ZnGaInO4 (P2/m), vacancy-Al pair (V_O–Al_Ga), Ga and Zn ordered in rows, charge +2, C1 symmetry, local vibrational mode: the 3rd highest of 4, mostly of atoms other than the defect's Al by r2SCAN (remark: its lab check passed, but had no case like this; the structure may be metastable in r2SCAN; may lie within the host's longitudinal optical band) => harmonic vibrational frequency 734 1/cm
amorphous SiO2 with 4.1 OH per nm², reaction O-H* + ZrCp(NMe2)3 → O-Zr(C5H5)(NMe2)2* + HNMe2 (with further changes of bonds; ZrCp(NMe2)3 = (cyclopentadienyl)tris(dimethylamido)zirconium), 1.45 nm² cell by r²SCAN+rVV10 (remark: one patch of a glass that a learned potential made; other bonds change too; the slab has a lower form) => length of the new Zr-O bond in the product 1.97 Å